At the SevenNet-0 (machine-learned potential) level, HfSc2Ga4 (space group Immm) shows a lowest ω_opt(Γ) (< 0 if imaginary) of 47.21 1/cm.
According to MACE-MPA-0 (machine-learned potential), V₃WFe₂ (space group P4/mmm) has a volume per atom of 13.1 A^3/atom.